Calculated properties

monoclinic hafnium oxide (No. 14), Ir_i center, net spin 1 μB at charge 0 and 0 μB at charge -1, in a metastable form at charge 0
functional: HISS
remark: one charge is never the lowest (negative U); the host also self-traps holes; such values missed their lab check
vertical emission energy for recombination of a valence band hole with the defect in charge state -1: 3.05 eV
vertical excitation energy from the VBM to the defect level, initial charge state 0: 5.37 eV